a-In-Ga-O (cation ratio In:Ga = 3:1), O atom (bonded to 1 In and 2 Ga; 3.88 Å from the defect) at an O vacancy holding one H (charge +1; as H on metal; the missing O was bonded to 3 In and 1 Ga; nearest metals Ga at 1.8 Å, In at 2.2 Å, In at 2.3 Å, In at 2.8 Å and Ga at 3.4 Å); LAK on r2SCAN geometries (remark: such values missed their lab check; a learned potential made the glass); ¹⁷O quadrupole coupling constant (C_Q): 4.26 MHz
amorphous In-Ga-Zn-O (In:Ga:Zn = 3:1:1), O atom (bonded to 3 In and 1 Ga; 3.99 Å from the defect) at an O vacancy (charge +2; the missing O was bonded to 2 In and 1 Ga; nearest metals Ga at 1.8 Å, In at 2.0 Å, In at 2.5 Å, In at 3.4 Å and Zn at 3.5 Å); HSE06 on r2SCAN geometries (remark: such values missed their lab check; a learned potential made the glass; includes a lasting rearrangement of the glass); ¹⁷O quadrupole coupling constant (C_Q): -1.68 MHz
amorphous In-Ga-Zn oxide (In:Ga:Zn = 3:2:1), O atom (bonded to 3 In and 1 Zn; 3.46 Å from the defect) at an O vacancy with one H 2.8 Å away (charge -1; as H on metal; the missing O was bonded to 4 In; the metals nearest to the vacant site are In at 1.7 Å, In at 2.0 Å, In at 2.2 Å, In at 2.4 Å and Ga at 3.4 Å); LAK on r2SCAN geometries (remark: such values missed their lab check; a learned potential made the glass; it may ionize in a larger cell; metals trap two of the electrons, and in HSE06 such forms are almost never as stable as charge +1); ¹⁷O quadrupole coupling constant (C_Q): -0.41 MHz
a-Ga-Zn-O (cation ratio Ga:Zn = 1:1), O atom (bonded to 2 Ga and 2 Zn; 3.75 Å from the defect) at interstitial H (charge +1; as a hydroxyl; nearest metals Ga at 2.3 Å, Zn at 2.4 Å, Zn at 2.5 Å, Ga at 2.7 Å and Ga at 2.8 Å); HSE06 on r2SCAN geometries (remark: such values missed their lab check; a learned potential made the glass; the sign means little, as η is near 1); ¹⁷O quadrupole coupling constant (C_Q): -3.75 MHz
a-In-Zn-O (cation ratio In:Zn = 5:1), O atom (bonded to 2 In and 1 Zn; 2.81 Å from the defect) at an O vacancy (charge 0; the missing O was bonded to 3 In; nearest metals In at 1.8 Å, In at 1.9 Å, In at 2.2 Å, Zn at 3.4 Å and Zn at 3.5 Å); LAK on r2SCAN geometries (remark: such values missed their lab check; a learned potential made the glass; it may ionize in a larger cell; includes a lasting rearrangement of the glass); ¹⁷O quadrupole coupling constant (C_Q): 3.93 MHz
amorphous In-Ga-Zn-O (In:Ga:Zn = 2:3:1), O atom (bonded to 1 In, 1 Ga and 2 Zn; 2.79 Å from the defect) at interstitial H (charge -1; as H on metal; nearest metals Zn at 1.7 Å, Zn at 2.0 Å, In at 2.4 Å, In at 2.8 Å and Ga at 3.6 Å); r2SCAN (remark: such values missed their lab check; a learned potential made the glass; usually not the lowest form at this charge; includes a lasting rearrangement of the glass); ¹⁷O quadrupole coupling constant (C_Q): -2.16 MHz; EFG asymmetry parameter η: 0.64
a-In-Zn-O (cation ratio In:Zn = 1:1), O atom (bonded to 3 In and 1 Zn at 2.05 to 2.31 Å), sample 7, generated by quenching, no defect introduced; HSE06 on r2SCAN geometries (remark: such values missed their lab check; a learned potential made the glass); ¹⁷O quadrupole coupling constant (C_Q): -2.09 MHz
amorphous In-Ga-Zn oxide (In:Ga:Zn = 4:1:1), O atom (bonded to 3 In and 1 Ga; 3.45 Å from the defect) at an O vacancy (charge 0; the missing O was bonded to 3 In and 2 Zn; nearest metals In at 1.5 Å, In at 2.3 Å, In at 2.4 Å, Zn at 2.4 Å and Zn at 2.5 Å); HSE06 on r2SCAN geometries (remark: such values missed their lab check; a learned potential made the glass); ¹⁷O quadrupole coupling constant (C_Q): -1.47 MHz
amorphous In-Ga-Zn-O (In:Ga:Zn = 1:3:6), O atom (bonded to 1 In, 1 Ga and 1 Zn at 1.79 to 2.10 Å), sample 7, generated by quenching, no defect introduced; HSE06 on r2SCAN geometries (remark: such values missed their lab check; a learned potential made the glass); ¹⁷O quadrupole coupling constant (C_Q): 5.20 MHz
a-Ga-Zn-O (cation ratio Ga:Zn = 2:1), O atom (bonded to 3 Ga; 3.32 Å from the defect) at an O vacancy holding one H (charge -1; as H on metal; the missing O was bonded to 3 Ga; nearest metals Ga at 1.5 Å, Ga at 2.0 Å, Zn at 2.7 Å, Ga at 2.8 Å and Zn at 3.4 Å); r2SCAN (remark: such values missed their lab check; a learned potential made the glass; metals trap two of the electrons); ¹⁷O quadrupole coupling constant (C_Q): 3.76 MHz; EFG asymmetry parameter η: 0.11
a-InGaZnO4 at a low density of 5.53 g/cm³, O atom (bonded to 2 In and 2 Zn; 2.74 Å from the defect) at an O vacancy holding one H (charge -1; as H on metal; the missing O was bonded to 3 In and 1 Zn; nearest metals Zn at 2.1 Å, In at 2.3 Å, In at 2.5 Å, In at 2.5 Å and In at 2.8 Å); LAK on r2SCAN geometries (remark: such values missed their lab check; a learned potential made the glass; it may ionize in a larger cell; metals trap two of the electrons, and in HSE06 such forms are almost never as stable as charge +1; the sign means little, as η is near 1); ¹⁷O quadrupole coupling constant (C_Q): 1.13 MHz
a-In-Zn-O (cation ratio In:Zn = 1:2), O atom (bonded to 1 In and 3 Zn; 3.37 Å from the defect) at an O vacancy (charge +2; the missing O was bonded to 1 In and 3 Zn; nearest metals Zn at 2.0 Å, Zn at 2.1 Å, Zn at 2.5 Å, In at 2.8 Å and In at 2.9 Å); LAK on r2SCAN geometries (remark: such values missed their lab check; a learned potential made the glass; includes a lasting rearrangement of the glass); ¹⁷O quadrupole coupling constant (C_Q): -2.81 MHz
amorphous Ga2O3, O atom (bonded to 3 Ga at 1.84 to 1.98 Å), defect-free, quenched sample 6; r2SCAN (remark: such values missed their lab check; a learned potential made the glass); ¹⁷O quadrupole coupling constant (C_Q): 6.45 MHz; EFG asymmetry parameter η: 0.11
In2O3 in the amorphous phase, O atom (bonded to 4 In; 2.72 Å from the defect) at interstitial H (charge -1; as a hydroxyl; nearest metals In at 2.4 Å, In at 2.6 Å, In at 2.6 Å, In at 2.9 Å and In at 2.9 Å); HSE06 on r2SCAN geometries (remark: such values missed their lab check; a learned potential made the glass; it may ionize in a larger cell; metals trap two of the electrons, and in HSE06 such forms are almost never as stable as charge +1; includes a lasting rearrangement of the glass); ¹⁷O quadrupole coupling constant (C_Q): 2.89 MHz
a-Ga-Zn-O (cation ratio Ga:Zn = 1:5), O atom (bonded to 4 Zn; 2.89 Å from the defect) at an O vacancy holding two H (charge 0; as two H on metals; the missing O was bonded to 2 Ga and 1 Zn; nearest metals Ga at 1.8 Å, Zn at 2.0 Å, Ga at 2.8 Å, Zn at 3.2 Å and Zn at 3.3 Å); HSE06 on r2SCAN geometries (remark: such values missed their lab check; a learned potential made the glass; includes a lasting rearrangement of the glass; the sign means little, as η is near 1); ¹⁷O quadrupole coupling constant (C_Q): 1.11 MHz
a-In-Ga-O (cation ratio In:Ga = 1:2), O atom (bonded to 1 In and 3 Ga; 3.89 Å from the defect) at interstitial H (charge +1; as a hydroxyl; nearest metals Ga at 2.3 Å, Ga at 2.4 Å, In at 2.8 Å, Ga at 3.0 Å and Ga at 3.0 Å); r2SCAN (remark: such values missed their lab check; a learned potential made the glass); ¹⁷O quadrupole coupling constant (C_Q): -2.37 MHz; EFG asymmetry parameter η: 0.31